[EAM (force field)] Pt5Cu (No. 187): lowest zone-center optical phonon frequency (negative if imaginary) = 31.79 1/cm
[MACE-MPA-0 (machine-learned potential)] Ta4NbGa3 (No. 139): lowest zone-center optical phonon frequency (negative if imaginary) = 63.41 1/cm
[SevenNet-l3i5 (machine-learned potential)] Cu4SnSb (No. 99): lowest zone-center optical phonon frequency (negative if imaginary) = 72.01 1/cm
[EAM (force field)] TaCo4Cu (No. 216): lowest zone-center optical phonon frequency (negative if imaginary) = -45.89 1/cm
[MACE-MPA-0 (machine-learned potential)] BeCdSi2As4 (No. 82): lowest zone-center optical phonon frequency (negative if imaginary) = 68.50 1/cm
[PET-OMat-S (machine-learned potential)] KAg2TlSe2 (No. 164): lowest zone-center optical phonon frequency (negative if imaginary) = 37.69 1/cm
[PET-OMat-S (machine-learned potential)] Mn2NbB4 (No. 71): lowest zone-center optical phonon frequency (negative if imaginary) = 208.7 1/cm
[PET-MAD-S 1.6 (machine-learned potential)] NbMoO5 (No. 51): lowest zone-center optical phonon frequency (negative if imaginary) = -191.9 1/cm
[PET-OMat-S (machine-learned potential)] Rb3RhH6 (Fm-3m): lowest zone-center optical phonon frequency (negative if imaginary) = 70.51 1/cm
[GGA-PBEsol] Sc2Au (I4/mmm): lowest zone-center optical phonon frequency (negative if imaginary) = 119.3 1/cm, 589 nm reflectivity = 57.75 %, n at 589 nm = 1.956, n at 193 nm = 1.731, optical extinction coefficient at a wavelength of 193 nm = 2.448
[MACE-MPA-0+D3(BJ) (machine-learned potential)] CaLa2O4 (No. 227): lowest zone-center optical phonon frequency (negative if imaginary) = 54.30 1/cm
[SevenNet-0 (machine-learned potential)] Ca3RuFe2O9 (No. 123): lowest zone-center optical phonon frequency (negative if imaginary) = -47.30 1/cm
[GGA-PBEsol] Ti3NbN (No. 221): lowest zone-center optical phonon frequency (negative if imaginary) = 217.5 1/cm
[GGA-PBEsol] CaPt2Al (No. 123): lowest zone-center optical phonon frequency (negative if imaginary) = 79.48 1/cm
[optB88-vdW] COS (R3m), at 4.5 GPa: lowest zone-center optical phonon frequency (negative if imaginary) = 181.5 1/cm
[PET-MAD-S 1.6 (machine-learned potential)] Ge7Si5 (Pm): lowest zone-center optical phonon frequency (negative if imaginary) = 64.18 1/cm